Simulation summary

niobium disulfide [P6_3/mmc], relaxed from P63/mmc
functional: HSE06+D3(BJ)
stiffness matrix element C33: 82.28 GPa
stiffness matrix element C44: 32.26 GPa
Hill-averaged Poisson ratio: 0.184

TiOI2 [R3m]
functional: rev-vdW-DF2
stiffness matrix element C33: 40.65 GPa
stiffness matrix element C44: 7.10 GPa
Hill-averaged Poisson ratio: 0.338

W4S7Te [P3m1]
functional: rVV10
stiffness matrix element C33: 57.49 GPa
stiffness matrix element C44: 14.44 GPa
Hill-averaged Poisson ratio: 0.231

CdTa2O6 [P42/mnm]
functional: r²SCAN
stiffness matrix element C33: 380.8 GPa
stiffness matrix element C44: 59.60 GPa
Hill-averaged Poisson ratio: 0.330
longitudinal wave velocity of the polycrystalline aggregate: 6.068 km/s
polycrystalline shear wave velocity: 3.054 km/s
elastic-constant Debye temperature T_D: 439.5 K

BeCdSiO4 [I-4], fixed BeCdGeO4 cell
functional: r²SCAN
stiffness matrix element C33: 106.3 GPa
stiffness matrix element C44: 67.66 GPa
Hill-averaged Poisson ratio: 0.250
longitudinal wave velocity of the polycrystalline aggregate: 6.388 km/s
polycrystalline shear wave velocity: 3.688 km/s
elastic-constant Debye temperature T_D: 531.2 K

Ba2Mo2PO5 [P4/mmm]
functional: GGA-PBEsol
stiffness matrix element C33: 349.4 GPa
stiffness matrix element C44: 64.70 GPa
Hill-averaged Poisson ratio: 0.277
longitudinal wave velocity of the polycrystalline aggregate: 6.547 km/s
polycrystalline shear wave velocity: 3.633 km/s
elastic-constant Debye temperature T_D: 495.9 K

MgIn2S3 [P-3m1], fixed MgY2S3 cell
functional: r²SCAN
stiffness matrix element C33: 121.7 GPa
stiffness matrix element C44: 35.33 GPa
Hill-averaged Poisson ratio: 0.326
longitudinal wave velocity of the polycrystalline aggregate: 5.026 km/s
polycrystalline shear wave velocity: 2.552 km/s
elastic-constant Debye temperature T_D: 313.0 K

ZrPdGa [P63/mmc]
functional: GGA-PBEsol
stiffness matrix element C33: 172.2 GPa
stiffness matrix element C44: 39.47 GPa
Hill-averaged Poisson ratio: 0.331
longitudinal wave velocity of the polycrystalline aggregate: 4.956 km/s
polycrystalline shear wave velocity: 2.491 km/s
elastic-constant Debye temperature T_D: 326.3 K

Y2SiSe [R-3m]
functional: HSE
stiffness matrix element C33: 122.0 GPa
stiffness matrix element C44: 58.35 GPa
Hill-averaged Poisson ratio: 0.227
longitudinal wave velocity of the polycrystalline aggregate: 5.213 km/s
polycrystalline shear wave velocity: 3.099 km/s
elastic-constant Debye temperature T_D: 350.6 K

Rh8Ge [I4/mmm]
functional: r²SCAN
stiffness matrix element C33: 366.5 GPa
stiffness matrix element C44: 132.1 GPa
Hill-averaged Poisson ratio: 0.338
longitudinal wave velocity of the polycrystalline aggregate: 5.709 km/s
polycrystalline shear wave velocity: 2.824 km/s
elastic-constant Debye temperature T_D: 393.7 K

Ca2BiI [P3m1]
functional: GGA-PBEsol
stiffness matrix element C33: 47.81 GPa
stiffness matrix element C44: 0.99 GPa
Hill-averaged Poisson ratio: 0.408

TaNb7 [I4/mmm]
functional: r²SCAN
stiffness matrix element C33: 260.9 GPa
stiffness matrix element C44: 23.24 GPa
Hill-averaged Poisson ratio: 0.413
longitudinal wave velocity of the polycrystalline aggregate: 4.826 km/s
polycrystalline shear wave velocity: 1.859 km/s
elastic-constant Debye temperature T_D: 239.3 K

LiIn5S4Se4 [P-42m]
functional: GGA-PBEsol
stiffness matrix element C33: 32.09 GPa
stiffness matrix element C44: 19.09 GPa
Hill-averaged Poisson ratio: 0.272
longitudinal wave velocity of the polycrystalline aggregate: 3.241 km/s
polycrystalline shear wave velocity: 1.815 km/s
elastic-constant Debye temperature T_D: 203.3 K

Zr3TiC2Ga2 [P3m1]
functional: GGA-PBEsol
stiffness matrix element C33: 239.7 GPa
stiffness matrix element C44: 91.31 GPa
Hill-averaged Poisson ratio: 0.215
longitudinal wave velocity of the polycrystalline aggregate: 6.479 km/s
polycrystalline shear wave velocity: 3.901 km/s
elastic-constant Debye temperature T_D: 511.6 K

K5AuAs2 [R-3m]
functional: GGA-PBEsol
stiffness matrix element C33: 50.72 GPa
stiffness matrix element C44: 4.01 GPa
Hill-averaged Poisson ratio: 0.321
longitudinal wave velocity of the polycrystalline aggregate: 2.929 km/s
polycrystalline shear wave velocity: 1.504 km/s
elastic-constant Debye temperature T_D: 159.2 K

Ba2NiAg3Si2 [P3m1]
functional: HSE
stiffness matrix element C33: 89.46 GPa
stiffness matrix element C44: 11.68 GPa
Hill-averaged Poisson ratio: 0.319
longitudinal wave velocity of the polycrystalline aggregate: 3.647 km/s
polycrystalline shear wave velocity: 1.881 km/s
elastic-constant Debye temperature T_D: 217.0 K